1. amorphous 56.8HfO2-37.9SiO2-5.3Al2O3 (mol%): r2SCAN+rVV10 (remark: a learned potential made the glass) clamped-ion relative permittivity 3.40, static relative permittivity 11.2
2. amorphous 95HfO2-5SiO2 (mol%): r2SCAN+rVV10 (remark: a learned potential made the glass) clamped-ion relative permittivity 4.26, static relative permittivity 19.3
3. amorphous 47.1In2O3-52.9ZnO (mol%): r2SCAN+rVV10 (remark: a learned potential made the glass) clamped-ion relative permittivity 4.57, static relative permittivity 15.4
4. amorphous Si0.89Al0.11O0.514N0.954: r2SCAN+rVV10 (remark: a learned potential made the glass) clamped-ion relative permittivity 3.50, static relative permittivity 7.44